Calculated properties

ytterbium-doped wurtzite GaN (33.3% of cation sites), stress-free, one quasi-random Ga32Yb16N48 cell, lowest unconstrained path found for polarization reversal in 48 formula units
functional: r2SCAN+rVV10
remark: 4f levels left out
volume per cation at the transition state: 26.21 Å^3
c/a at the transition state: 1.559
calculated electronic band gap (at the transition state): 2.03 eV

B-substituted GaN in the layered hexagonal phase, kept flat, with B at 2.08% cation-site occupancy, stress-free, one quasi-random Ga47BN48 cell
functional: r2SCAN+rVV10
cell volume normalized per cation site: 22.19 Å^3
lattice constant ratio (c/a): 1.457

tetragonal (P42/nmc) ZrO2 with Er on 6.25% of the cation sites and compensating vacancies on 1.56% of the O sites, clamped to the polar phase's (111) plane at 0% biaxial strain, in its own lowest orientation, one quasi-random Zr30Er2O63 cell
functional: r2SCAN+rVV10
cell volume normalized per cation site: 33.78 Å^3
average in-plane normal stress, (σ<sub>1</sub> + σ<sub>2</sub>)/2, tension positive: 0.6 GPa

polar orthorhombic (Pca21) Hf0.5Zr0.5O2 with Ga on 6.25% of the cation sites and compensating vacancies on 1.56% of the O sites, (001) film at -2% biaxial strain, one quasi-random Hf15Zr15Ga2O63 cell, uniform polarization reversal with oxygen crossing the cation planes, through Pbcm
functional: r2SCAN+rVV10
volume per cation at the transition state: 32.14 Å^3
calculated electronic band gap (at the transition state): 3.78 eV

wurtzite-structure GaN with 6.25% cation-site occupancy by silicon and 2.08% charge-compensating metal-site vacancies, stress-free, one quasi-random Ga44Si3N48 cell, lowest unconstrained path found for polarization reversal in 48 formula units
functional: r2SCAN+rVV10
volume per cation at the transition state: 22.81 Å^3
c/a at the transition state: 1.645
calculated electronic band gap (at the transition state): 1.61 eV

polar orthorhombic ZrO<sub>2</sub> (space group 29) with a cation-site Ti fraction of 6.25%, (001) film at +3% biaxial strain, one quasi-random Zr30Ti2O64 cell, uniform polarization reversal with the polar and spacer layers swapping roles
functional: r2SCAN+rVV10
volume per cation at the transition state: 35.23 Å^3
calculated electronic band gap (at the transition state): 3.52 eV

polar o-ZrO<sub>2</sub> with 3.12% of the cations replaced by Ca and 1.56% of the O sites left vacant as compensation, clamped to the polar phase's (111) plane at +2% biaxial strain, in its own lowest orientation, one quasi-random Zr31CaO63 cell
functional: r2SCAN+rVV10
cell volume normalized per cation site: 34.81 Å^3
average in-plane normal stress, (σ<sub>1</sub> + σ<sub>2</sub>)/2, tension positive: 6.0 GPa

wurtzite AlN with Be on 12.5% of the cation sites and Hf on 12.5% of the cation sites, stress-free, one quasi-random Al36Be6Hf6N48 cell
functional: r2SCAN+rVV10
cell volume normalized per cation site: 21.13 Å^3
lattice constant ratio (c/a): 1.557
mean u parameter: 0.3893

wurtzite GaN with La on 16.7% of the cation sites, stress-free, one quasi-random Ga40La8N48 cell
functional: r2SCAN+rVV10
cell volume normalized per cation site: 25.34 Å^3
lattice constant ratio (c/a): 1.609
mean u parameter: 0.3801

wurtzite GaN with Sc on 50% of the cation sites, (0001) film at -1% biaxial strain, one quasi-random Ga24Sc24N48 cell
functional: r2SCAN+rVV10
cell volume normalized per cation site: 25.17 Å^3
lattice constant ratio (c/a): 1.547
mean u parameter: 0.3923
average in-plane normal stress, (σ<sub>1</sub> + σ<sub>2</sub>)/2, tension positive: -2.0 GPa

antipolar orthorhombic (Pbca) ZrO2 with Ge on 6.25% of the cation sites and uncompensated vacancies on 3.12% of the O sites, stress-free, one quasi-random Zr30Ge2O62 cell
functional: r2SCAN+rVV10
cell volume normalized per cation site: 33.80 Å^3

nonpolar layered hexagonal GaN in which the layers are held flat and scandium substitutes for 16.7% of all cations while occupying only alternate basal layers, stress-free, Ga40Sc8N48 cell
functional: r2SCAN+rVV10
cell volume normalized per cation site: 22.72 Å^3
lattice constant ratio (c/a): 1.355

wurtzite AlN with Lu on 16.7% of the cation sites, stress-free, one quasi-random Al40Lu8N48 cell, lowest unconstrained path found for polarization reversal in 48 formula units
functional: r2SCAN+rVV10
volume per cation at the transition state: 22.80 Å^3
c/a at the transition state: 1.569
calculated electronic band gap (at the transition state): 3.58 eV

lutetium-doped wurtzite GaN (8.33% of cation sites), (0001) film at -2% biaxial strain, one quasi-random Ga44Lu4N48 cell, lowest unconstrained path found for polarization reversal in 48 formula units
functional: r2SCAN+rVV10
volume per cation at the transition state: 23.27 Å^3
c/a at the transition state: 1.709
calculated electronic band gap (at the transition state): 2.40 eV

wurtzite AlN with Zn on 12.5% of the cation sites and compensating vacancies on 4.17% of the N sites, stress-free, one quasi-random Al42Zn6N46 cell
functional: r2SCAN+rVV10
cell volume normalized per cation site: 21.29 Å^3
lattice constant ratio (c/a): 1.602
mean u parameter: 0.3839

HfO<sub>2</sub>:Al (12.5 cat%) in the monoclinic P21/c phase with compensating V_O on 3.12% of sites, clamped to the polar phase's (111) plane at 0% biaxial strain, in its own lowest orientation, one quasi-random Hf28Al4O62 cell
functional: r2SCAN+rVV10
cell volume normalized per cation site: 34.33 Å^3
average in-plane normal stress, (σ<sub>1</sub> + σ<sub>2</sub>)/2, tension positive: 3.1 GPa